Simulation summary

| Crystal | Case | Method | Remark | Result |
|---|---|---|---|---|
| bare NiSi (010) substrate (Pnma axes, b < a, c) | I atom (bonded to Ti, and to Ni of the surface; one of 2 alike) of intact adsorbed TiI4, coverage = 0.89/nm2 | PBEsol ΔSCF on r2SCAN+rVV10 geometries | not checked against measurements; the thin slab distorts; the surface is metastable, as it has a lower form; partly dissociated, with a bond stretched by over 18%; at best metastable, as a reacted form is lower | core-level I 3d5/2 binding-energy shift (relative to I bonded to Ti in gaseous titanium tetraiodide, after adding the adsorbate-free surface's work function) -2.23 eV |
| La2O3(0001) (hexagonal, hydroxylated, 10.0 OH/nm²) | I atom (bonded to 2 La of the surface; accepting 2 H bonds from O) of reacted SiH2I2 (split into H2ISi (on O) and I (on La)), coverage = 0.83/nm2 | PBEsol ΔSCF on r2SCAN+rVV10 geometries | not checked against measurements; one of several forms of this termination; the surface is metastable, as it has a lower form; other products may be lower; a little less sure, as it converged slowly | I 3d5/2 binding energy shift relative to I bonded to Si in gas-phase SiH2I2 -4.02 eV |
| bare α-Al2O3(0001) | I atom (bonded to Ti) of intact adsorbed TiI4, coverage 0.73 per nm² | HSE06 ΔSCF on r2SCAN+rVV10 geometries | not checked against measurements; partly dissociated, with a bond stretched by over 18%; at best metastable, as a reacted form is lower; less sure, as electrons probably drifted into a level that the hole pulls down | core-level I 3d5/2 binding-energy shift (relative to I bonded to Ti in gaseous titanium tetraiodide) -2.13 eV |
| Ru(0001) with one hcp-bound O atom per four top-layer Ru atoms (2×2 periodicity) | I atom (bonded to H, and to Ru of the surface) of intact adsorbed HI, coverage = 0.99/nm2 | r2SCAN ΔSCF on r2SCAN+rVV10 geometries | not checked against measurements; at best metastable, as a reacted form is lower | ΔBE(I 3d5/2) vs. I bonded to H in HI(g) (adsorbate-free surface work function Φ added) -1.59 eV; I 3d5/2 BE shift, initial-state part (adsorbate-free surface WF added, reference: I bonded to H in gas-phase HI) 1.66 eV; I 3d5/2 BE shift due to final-state effects, referenced to I bound to H in HI vapor (WF of the adsorbate-free surface added to the BE) -3.25 eV |
| pristine rhodium (111) substrate | I atom (bonded to 3 Rh of the surface) of reacted TiI4 (split into I3Ti (on Rh) and I (on Rh)), coverage = 1.01/nm2 | r2SCAN ΔSCF on r2SCAN+rVV10 geometries | not checked against measurements; other products may be lower | core-level I 3d5/2 binding-energy shift (relative to I bonded to Ti in gaseous titanium tetraiodide, after adding the adsorbate-free surface's work function) -1.32 eV; initial-state part of the I 3d5/2 shift (relative to I bonded to Ti in gaseous titanium tetraiodide, after adding the adsorbate-free surface's work function) 1.26 eV; final-state (screening) part of the I 3d5/2 shift (relative to I bonded to Ti in gaseous titanium tetraiodide, after adding the adsorbate-free surface's work function) -2.58 eV |
| Ge(100)-(2×1) with every dimer capped by one OH and one H, the OH groups aligned on one side of the row | I atom (in HISi; bonded to Si) of reacted SiH2I2 (split into H3IO2Si (with H2O2 from the slab, with no bond to the surface), H (on Ge) and I (on Ge)), coverage = 0.78/nm2 | HSE06 ΔSCF on r2SCAN+rVV10 geometries | not checked against measurements; other products may be lower | I 3d5/2 binding energy shift relative to I bonded to Si in gas-phase SiH2I2 -1.74 eV |
| amorphous HfO2 with 6.7 OH per nm² | I atom (in I3Si; bonded to Si; one of 3 alike) of reacted SiI4 (split into I3Si (on O) and I (on Hf)), coverage 0.84 per nm² | PBEsol ΔSCF on r2SCAN+rVV10 geometries | not checked against measurements; one small patch, and a learned potential made the glass; other products may be lower | I 3d5/2 binding energy shift relative to I bonded to Si in gas-phase SiI4 -1.79 eV |
| bare Si(100) p(2×2) surface with tilted dimers | I atom (bonded to Ti) of intact adsorbed TiI4, coverage = 0.85/nm2 | r2SCAN ΔSCF on r2SCAN+rVV10 geometries | not checked against measurements; at best metastable, as a reacted form is lower; a charge-transfer final state, so the main line may lie higher | core-level I 3d5/2 binding-energy shift (relative to I bonded to Ti in gaseous titanium tetraiodide) -1.97 eV; final-state (screening) part of the I 3d5/2 shift (relative to I bonded to Ti in gaseous titanium tetraiodide) -1.47 eV |